Formula, Case, Method, Remark, "O 1s chemical shift in binding energy, referenced to the average of all O sites in the defect-free film [eV]"
amorphous InGaZnO4 with a low mass density of 5.24 g cm⁻³, "O atom (neighbours Ga at 1.87 Å (which has 4 O), Zn at 1.97 Å (3 O), In at 2.17 Å (5 O), Zn at 2.34 Å (3 O); 2.69 Å from the defect) at interstitial H (charge -1; as H on metal; nearest metals Zn at 1.6 Å, Zn at 1.8 Å, Zn at 3.3 Å, Ga at 3.4 Å and Ga at 3.7 Å)", HSE06 ΔSCF on r2SCAN geometries, "not checked against measurements; a learned potential made the glass; usually not the lowest form at this charge; without the cell's charged background, about 0.2 eV higher per unit of positive charge", -0.44